First-principles data

* Hf2ZnIn in #139: DFT-r2SCAN average volume of hafnium atoms by Bader partitioning 17.7 Å³, average volume of zinc atoms by Bader partitioning 19.0 Å³, average volume of indium atoms by Bader partitioning 24.0 Å³
* Cu2HfTe2Se in #12: DFT-r2SCAN average volume of copper atoms by Bader partitioning 14.7 Å³, average volume of hafnium atoms by Bader partitioning 14.4 Å³, average volume of tellurium atoms by Bader partitioning 35.6 Å³, average volume of selenium atoms by Bader partitioning 30.3 Å³
* La2Rh3Au in #166: DFT-r2SCAN average volume of lanthanum atoms by Bader partitioning 20.0 Å³, average volume of rhodium atoms by Bader partitioning 18.8 Å³, average volume of gold atoms by Bader partitioning 20.3 Å³
* Nb2Ni3Ga in #194: DFT-r2SCAN average volume of niobium atoms by Bader partitioning 14.6 Å³, average volume of nickel atoms by Bader partitioning 12.6 Å³, average volume of gallium atoms by Bader partitioning 12.9 Å³
* EuH2 in P63/mmc: DFT-r2SCAN average volume of europium atoms by Bader partitioning 19.2 Å³, average volume of hydrogen atoms by Bader partitioning 9.2 Å³
* Ca3Ag2In4 in #12: DFT-r2SCAN average volume of calcium atoms by Bader partitioning 15.2 Å³, average volume of silver atoms by Bader partitioning 29.5 Å³, average volume of indium atoms by Bader partitioning 31.3 Å³
* NaNdTiO4 in P4/nmm: DFT-r2SCAN average volume of sodium atoms by Bader partitioning 9.0 Å³, average volume of neodymium atoms by Bader partitioning 15.8 Å³, average volume of titanium atoms by Bader partitioning 7.0 Å³, average volume of oxygen atoms by Bader partitioning 14.6 Å³
* Sr3Pd4Al7 in C2/m: DFT-r2SCAN average volume of strontium atoms by Bader partitioning 19.9 Å³, average volume of palladium atoms by Bader partitioning 32.1 Å³, average volume of aluminum atoms by Bader partitioning 15.5 Å³
* Y2RuRh in #123: DFT-r2SCAN average volume of yttrium atoms by Bader partitioning 14.4 Å³, average volume of ruthenium atoms by Bader partitioning 25.0 Å³, average volume of rhodium atoms by Bader partitioning 24.9 Å³
* La3Ga4Al7 in #12: DFT-r2SCAN average volume of lanthanum atoms by Bader partitioning 22.8 Å³, average volume of gallium atoms by Bader partitioning 25.6 Å³, average volume of aluminum atoms by Bader partitioning 16.7 Å³
* Mg3Au12In in #123: DFT-r2SCAN average volume of magnesium atoms by Bader partitioning 5.6 Å³, average volume of gold atoms by Bader partitioning 20.8 Å³, average volume of indium atoms by Bader partitioning 15.6 Å³
* Sr2Cu3As4 in #115: DFT-r2SCAN average volume of strontium atoms by Bader partitioning 18.1 Å³, average volume of copper atoms by Bader partitioning 14.8 Å³, average volume of arsenic atoms by Bader partitioning 25.3 Å³
* NiIr3Ga4 in #139: DFT-r2SCAN average volume of nickel atoms by Bader partitioning 11.7 Å³, average volume of iridium atoms by Bader partitioning 18.4 Å³, average volume of gallium atoms by Bader partitioning 10.4 Å³
* Sr3Ni2Sn3 in #12: DFT-r2SCAN average volume of strontium atoms by Bader partitioning 20.9 Å³, average volume of nickel atoms by Bader partitioning 19.7 Å³, average volume of tin atoms by Bader partitioning 38.4 Å³
* HfNb2Ge in Cmcm: DFT-r2SCAN average volume of hafnium atoms by Bader partitioning 15.8 Å³, average volume of niobium atoms by Bader partitioning 17.3 Å³, average volume of germanium atoms by Bader partitioning 22.5 Å³
* V2PdN in R3m: DFT-r2SCAN average volume of vanadium atoms by Bader partitioning 9.3 Å³, average volume of palladium atoms by Bader partitioning 18.0 Å³, average volume of nitrogen atoms by Bader partitioning 9.3 Å³
* H-type lanthanum disilicate in #2: DFT-r2SCAN average volume of lanthanum atoms by Bader partitioning 18.2 Å³, average volume of silicon atoms by Bader partitioning 2.8 Å³, average volume of oxygen atoms by Bader partitioning 14.8 Å³
* Mg2PdAu in #123: DFT-r2SCAN average volume of magnesium atoms by Bader partitioning 5.6 Å³, average volume of palladium atoms by Bader partitioning 26.7 Å³, average volume of gold atoms by Bader partitioning 28.5 Å³
* Fe10O11 in #2: r2SCAN+U average volume of iron atoms by Bader partitioning 8.8 Å³, average volume of oxygen atoms by Bader partitioning 11.7 Å³
* C11H11NO5Zn in #4: r2SCAN+rVV10 average volume of nitrogen atoms by Bader partitioning 10.2 Å³, average volume of hydrogen atoms by Bader partitioning 5.7 Å³, average volume of zinc atoms by Bader partitioning 11.0 Å³, average volume of carbon atoms by Bader partitioning 8.9 Å³, average volume of oxygen atoms by Bader partitioning 16.8 Å³
* Tl2Mn2InSe6 in #12: r2SCAN+rVV10 average volume of thallium atoms by Bader partitioning 29.4 Å³, average volume of manganese atoms by Bader partitioning 11.0 Å³, average volume of indium atoms by Bader partitioning 16.6 Å³, average volume of selenium atoms by Bader partitioning 29.7 Å³
* AgCuSnF6 in #163: DFT-r2SCAN average volume of silver atoms by Bader partitioning 20.8 Å³, average volume of copper atoms by Bader partitioning 13.0 Å³, average volume of tin atoms by Bader partitioning 9.6 Å³, average volume of fluorine atoms by Bader partitioning 15.2 Å³
* CrMn2Rh9 in P4/mmm: DFT-r2SCAN average volume of chromium atoms by Bader partitioning 9.4 Å³, average volume of manganese atoms by Bader partitioning 9.9 Å³, average volume of rhodium atoms by Bader partitioning 15.0 Å³
* Li2Pb2CuB4O10 in C2/c: r2SCAN+U average volume of lithium atoms by Bader partitioning 3.1 Å³, average volume of lead atoms by Bader partitioning 24.4 Å³, average volume of copper atoms by Bader partitioning 10.4 Å³, average volume of boron atoms by Bader partitioning 1.5 Å³, average volume of oxygen atoms by Bader partitioning 15.8 Å³